According to DFT (PBE), the (001) surface of Ti2MoSi6 [C222] (19.6 Å film) has a surface energy per unit area of 1.9 J m-2.